When α-Sc is calculated with PW91, the lowest optical phonon at the zone centre (negative if imaginary) is 132.5 cm⁻¹.
When rhombohedral LiNO3 (R-3c) (biaxial ε∥ = +0.8%, (0001) plane) is calculated with GGA-PBEsol, the lowest optical phonon at the zone centre (negative if imaginary) is 128.2 cm⁻¹.